Relaxed structures from a DFT study of Ru(cyclo[C(CH2CH2)CHCHCHCH]) adsorbed on Al/Ru-terminated RuAl(110)

They can include metastable forms and reference structures, such as a clean host or a free molecule. Learned potentials proposed many of the starting structures, and made any amorphous part.

A slab (Al32C7H8Ru33), relaxed in rev-vdW-DF2 with the first 32 atoms held:
80
Lattice="10.3674 0 0 -3.4558 9.7744 0 0 0 25" pbc="T T F"
Ru 0.864 1.222 6
Al 3.456 1.222 6
Ru 6.048 1.222 6
Al 8.639 1.222 6
Al 0 3.665 6
Ru 2.592 3.665 6
Al 5.184 3.665 6
Ru 7.776 3.665 6
Ru -0.864 6.109 6
Al 1.728 6.109 6
Ru 4.32 6.109 6
Al 6.912 6.109 6
Al -1.728 8.553 6
Ru 0.864 8.553 6
Al 3.456 8.553 6
Ru 6.048 8.553 6
Al 0 0 8.116
Ru 2.592 0 8.116
Al 5.184 0 8.116
Ru 7.776 0 8.116
Ru -0.864 2.444 8.116
Al 1.728 2.444 8.116
Ru 4.32 2.444 8.116
Al 6.912 2.444 8.116
Al -1.728 4.887 8.116
Ru 0.864 4.887 8.116
Al 3.456 4.887 8.116
Ru 6.048 4.887 8.116
Ru -2.592 7.331 8.116
Al 0 7.331 8.116
Ru 2.592 7.331 8.116
Al 5.184 7.331 8.116
Ru 0.874 1.221 10.203
Al 3.461 1.208 10.223
Ru 6.05 1.214 10.249
Al 8.661 1.256 10.155
Ru 2.601 3.639 10.184
Al 0.001 3.664 10.226
Al 5.2 3.673 10.242
Ru 7.757 3.671 10.227
Ru -0.882 6.121 10.198
Al 1.69 6.062 10.159
Ru 4.3 6.114 10.227
Ru 0.894 8.546 10.242
Al -1.712 8.555 10.227
Al 3.47 8.564 10.21
Ru 6.057 8.563 10.216
Al 6.899 6.096 10.257
Al 5.23 7.33 12.241
Ru 2.606 0.015 12.316
Ru 7.826 0.094 12.323
Ru 4.296 2.447 12.31
Ru 9.492 2.371 12.309
Al 1.702 2.452 12.347
Al -1.641 4.813 12.282
Ru 0.898 4.898 12.308
Al 3.462 4.85 12.256
Al -0.03 7.333 12.337
Ru 2.532 7.277 12.277
Al -3.397 9.721 12.327
Al 5.187 0.013 12.434
Al 6.873 2.487 12.365
Ru -2.572 7.272 12.393
Ru 6.122 4.916 12.581
H 5.116 5.011 14.142
Ru 3.811 8.325 14.068
C 7.151 5.98 14.205
H 7.43 7.111 14.27
H 7.956 5.441 14.72
C 5.819 5.702 14.849
C 4.927 6.835 15.298
H 2.933 5.807 15.486
C 3.54 6.694 15.65
H 6.332 8.585 15.593
H 5.95 4.995 15.687
C 5.334 8.167 15.7
C 3.088 7.93 16.191
C 4.201 8.835 16.242
H 2.073 8.151 16.51
H 7.634 0.084 16.604

A slab (Al32C7H8Ru33), relaxed in rev-vdW-DF2 with the first 32 atoms held:
80
Lattice="10.3674 0 0 -3.4558 9.7744 0 0 0 25" pbc="T T F"
Ru 0.864 1.222 6
Al 3.456 1.222 6
Ru 6.048 1.222 6
Al 8.639 1.222 6
Al 0 3.665 6
Ru 2.592 3.665 6
Al 5.184 3.665 6
Ru 7.776 3.665 6
Ru -0.864 6.109 6
Al 1.728 6.109 6
Ru 4.32 6.109 6
Al 6.912 6.109 6
Al -1.728 8.553 6
Ru 0.864 8.553 6
Al 3.456 8.553 6
Ru 6.048 8.553 6
Al 0 0 8.116
Ru 2.592 0 8.116
Al 5.184 0 8.116
Ru 7.776 0 8.116
Ru -0.864 2.444 8.116
Al 1.728 2.444 8.116
Ru 4.32 2.444 8.116
Al 6.912 2.444 8.116
Al -1.728 4.887 8.116
Ru 0.864 4.887 8.116
Al 3.456 4.887 8.116
Ru 6.048 4.887 8.116
Ru -2.592 7.331 8.116
Al 0 7.331 8.116
Ru 2.592 7.331 8.116
Al 5.184 7.331 8.116
Al 3.483 1.268 10.134
Al 6.869 6.055 10.144
Ru 6.052 1.227 10.216
Al 8.629 1.2 10.218
Ru 7.792 3.648 10.208
Al 0.007 3.677 10.212
Ru 2.589 3.678 10.204
Al 5.186 3.676 10.231
Al 1.707 6.106 10.201
Ru 4.291 6.121 10.208
Al -1.73 8.562 10.192
Al 3.461 8.58 10.234
Ru 0.872 1.213 10.257
Ru -0.887 6.13 10.251
Ru 6.064 8.539 10.253
Ru 0.848 8.554 10.257
Ru 2.673 0.087 12.272
Ru 4.296 2.394 12.302
Al 1.692 2.489 12.335
Al 6.87 2.468 12.339
Ru 9.468 2.452 12.287
Al -1.699 4.848 12.346
Ru 0.894 4.899 12.32
Ru 6.066 4.922 12.315
Ru 7.733 7.236 12.259
Ru 2.592 7.276 12.285
Al 5.147 7.346 12.336
Al 1.802 9.742 12.323
Al 10.328 0.022 12.394
Al 3.498 4.845 12.356
Al 0.023 7.317 12.434
Ru 7.817 0.021 12.473
Ru -1.845 8.655 14.032
C 4.704 9.512 14.614
H 7.218 0.262 14.864
H 4.558 8.472 14.944
H 9.528 1.387 15.05
C 9.285 0.38 15.435
C -3.269 9.375 15.615
H 6.439 7.22 15.658
H 1.716 1.238 15.838
C 7.233 7.951 15.778
C 1.487 0.175 15.873
C -1.773 7.657 16.07
C -1.051 8.898 16.138
H -1.35 6.666 16.211
H 0.011 9.006 16.339
H 8.9 0.54 16.467

A slab (Al32C7H8Ru33), relaxed in rev-vdW-DF2 with the first 32 atoms held:
80
Lattice="10.3674 0 0 -3.4558 9.7744 0 0 0 25" pbc="T T F"
Ru 0.864 1.222 6
Al 3.456 1.222 6
Ru 6.048 1.222 6
Al 8.639 1.222 6
Al 0 3.665 6
Ru 2.592 3.665 6
Al 5.184 3.665 6
Ru 7.776 3.665 6
Ru -0.864 6.109 6
Al 1.728 6.109 6
Ru 4.32 6.109 6
Al 6.912 6.109 6
Al -1.728 8.553 6
Ru 0.864 8.553 6
Al 3.456 8.553 6
Ru 6.048 8.553 6
Al 0 0 8.116
Ru 2.592 0 8.116
Al 5.184 0 8.116
Ru 7.776 0 8.116
Ru -0.864 2.444 8.116
Al 1.728 2.444 8.116
Ru 4.32 2.444 8.116
Al 6.912 2.444 8.116
Al -1.728 4.887 8.116
Ru 0.864 4.887 8.116
Al 3.456 4.887 8.116
Ru 6.048 4.887 8.116
Ru -2.592 7.331 8.116
Al 0 7.331 8.116
Ru 2.592 7.331 8.116
Al 5.184 7.331 8.116
Al 5.138 3.615 10.141
Ru 0.86 1.23 10.205
Al 3.452 1.218 10.228
Ru 6.057 1.208 10.207
Al 8.646 1.218 10.247
Al -0.018 3.654 10.208
Ru 2.572 3.674 10.2
Ru 7.751 3.68 10.243
Ru -0.866 6.115 10.243
Al 1.74 6.121 10.212
Ru 4.346 6.105 10.247
Al 6.931 6.126 10.198
Al -1.703 8.585 10.161
Ru 0.878 8.554 10.209
Al 3.471 8.561 10.224
Ru 6.046 8.538 10.25
Ru 5.978 4.834 12.231
Al 0.008 0.004 12.308
Al 6.9 2.439 12.288
Ru 4.312 2.471 12.298
Ru 0.919 4.831 12.282
Al 3.43 4.911 12.339
Al 0.074 7.294 12.339
Ru -2.527 7.379 12.332
Ru 2.623 7.365 12.307
Ru -0.867 9.72 12.312
Al 5.164 0.029 12.352
Ru 7.772 0.018 12.407
Ru -0.851 2.427 12.379
Al 1.737 2.38 12.35
Al -1.629 4.84 12.357
Al 5.198 7.373 12.45
C 8.056 1.86 14.105
Ru 7.139 5.856 14.056
H 8.002 0.749 14.348
H 9.118 2.112 14.402
H 6.046 2.329 14.871
C 7.1 2.54 15.134
H -0.942 4.477 15.339
C 7.216 4.011 15.432
C 8.413 4.813 15.56
H 5.081 4.543 15.84
C 6.128 4.838 15.845
H 7.272 2.022 16.1
C 8.057 6.092 16.098
C 6.638 6.119 16.241
H -1.624 6.909 16.303
H 6.044 6.956 16.596

A slab (Al32C7H8Ru33), relaxed in rev-vdW-DF2 with the first 32 atoms held:
80
Lattice="10.3674 0 0 -3.4558 9.7744 0 0 0 25" pbc="T T F"
Ru 0.864 1.222 6
Al 3.456 1.222 6
Ru 6.048 1.222 6
Al 8.639 1.222 6
Al 0 3.665 6
Ru 2.592 3.665 6
Al 5.184 3.665 6
Ru 7.776 3.665 6
Ru -0.864 6.109 6
Al 1.728 6.109 6
Ru 4.32 6.109 6
Al 6.912 6.109 6
Al -1.728 8.553 6
Ru 0.864 8.553 6
Al 3.456 8.553 6
Ru 6.048 8.553 6
Al 0 0 8.116
Ru 2.592 0 8.116
Al 5.184 0 8.116
Ru 7.776 0 8.116
Ru -0.864 2.444 8.116
Al 1.728 2.444 8.116
Ru 4.32 2.444 8.116
Al 6.912 2.444 8.116
Al -1.728 4.887 8.116
Ru 0.864 4.887 8.116
Al 3.456 4.887 8.116
Ru 6.048 4.887 8.116
Ru -2.592 7.331 8.116
Al 0 7.331 8.116
Ru 2.592 7.331 8.116
Al 5.184 7.331 8.116
Al 0.034 3.714 10.145
Al 3.409 8.505 10.135
Al 3.459 1.236 10.238
Ru 6.062 1.214 10.244
Al 8.637 1.231 10.189
Ru 2.606 3.658 10.201
Ru 7.791 3.667 10.243
Ru -0.874 6.123 10.203
Al 1.72 6.114 10.226
Ru 4.332 6.104 10.205
Al 6.907 6.115 10.2
Al -1.746 8.556 10.213
Ru 0.837 8.562 10.208
Ru 0.844 1.226 10.261
Al 5.19 3.669 10.264
Ru 6.025 8.574 10.258
Al 5.125 0.048 12.342
Ru -0.774 2.504 12.27
Al 6.91 2.462 12.326
Ru 0.829 4.858 12.307
Al 3.376 4.945 12.273
Al 8.613 4.907 12.337
Ru 7.759 7.293 12.303
Ru 2.594 7.384 12.303
Ru -0.873 9.738 12.31
Ru 4.266 9.666 12.252
Al 1.802 2.431 12.356
Ru 4.334 2.509 12.41
Al 0.003 7.307 12.354
Al 5.195 7.273 12.351
Ru 6.006 4.849 12.466
Al -3.432 9.735 12.452
Ru 8.461 1.309 14.024
H 4.793 2.797 14.328
C 5.395 3.787 14.288
H 4.665 4.522 14.659
H 7.13 4.595 15.294
C 6.484 3.708 15.393
H 5.947 0.742 15.521
C 7.36 2.504 15.564
C 6.953 1.122 15.69
C 8.757 2.558 15.896
H -1.003 3.46 15.899
C 8.089 0.347 16.049
C 9.213 1.234 16.155
H 4.655 9.044 16.184
H -0.135 0.944 16.399
H 5.956 3.83 16.362
